- Bi3TeSe2 (space group P3m1), V_Bi^× center (site 6 of 6), 36-atom cell, from the pure elements: PET-OMat-S+D3(BJ) (machine-learned potential) formation energy 1.56 eV